At the PBEsol level, V(Al)× (site 3 of 5) in Al8CoTi3 (space group P2/m, No. 10) (24-atom cell, μi = μi(pure element)) shows a defect formation energy of 1.99 eV.
At the r²SCAN level, V(I)× (next to 3 Ge) in a sheet of SrGe2I6 (27-atom cell, μi = μi(pure element)) (remark: doubtful: it includes the strain energy of another functional's geometry) shows a defect formation energy of 2.46 eV.
At the r²SCAN+rVV10 level, V(I)× (site 1 of 3) in AgNa4I5 (space group R-3m, No. 166) (30-atom cell, μi = μi(pure element)) (remark: doubtful: it includes the strain energy of another functional's geometry) shows a defect formation energy of 4.23 eV.
According to r²SCAN+rVV10, a neutral O vacancy (site 3 of 3) in Sr3Mn2O7 (space group I4/mmm) (48-atom cell, from the pure elements) (remark: not the ground state; doubtful: it includes the strain energy of another functional's geometry) has a defect formation energy of 2.48 eV.
At the MACE-MPA-0 (machine-learned potential) level, V(W)× in Cr2WNb (space group P4/mmm, No. 123) (32-atom cell, μi = μi(pure element)) shows a defect formation energy of 3.48 eV.
At the PBEsol level, V(Ca)× in ZnRhCa (space group C2/m, No. 12) (36-atom cell, μi = μi(pure element)) (remark: doubtful: it relaxed to a cell whose proportions differ from the given one's by over 8%) shows a defect formation energy of 1.65 eV.
At the r²SCAN+D4 level, a neutral P interstitial in Ga3BP4 (space group Amm2) (32-atom cell, from the pure elements) (remark: doubtful: it includes the strain energy of another functional's geometry) shows a defect formation energy of 1.06 eV.
According to PBEsol, V(Sr)× in Al3GaAu4Sr2 (space group P-4m2, No. 115) (30-atom cell, μi = μi(pure element)) has a defect formation energy of 3.42 eV.
At the SevenNet-l3i5+D3(BJ) (machine-learned potential) level, V(Pb)× in Cd2PbTe3 (space group Pmn21, No. 31) (24-atom cell, μi = μi(pure element)) shows a defect formation energy of 1.10 eV.
According to r²SCAN, Al(i)× in wurtzite aluminum arsenide (supercell of 48 atoms, under arsenic-rich conditions) has a defect formation energy of 4.97 eV.
According to r²SCAN+rVV10, Zn(Mg)× (next to 7 Mg, 1 Y and 6 Zn) in Zn5YMg7 (space group Cm, No. 8) (26-atom cell, μi = μi(pure element)) has a defect formation energy of 0.18 eV.
At the PBEsol level, V(C)× (site 3 of 3) in ordered Hf0.2Zr0.8C (space group C2/m, No. 12) (30-atom cell, μi = μi(pure element)) shows a defect formation energy of 0.96 eV.